Calculated properties

HSE06 run on C10H10N4O4S2 (space group P21/c) finished: theoretical band gap = 3.35 eV
r2SCAN+rVV10 run on trigonal Eu2CaPo3 (space group P-3m1, no. 164) finished: theoretical band gap = 0.00 eV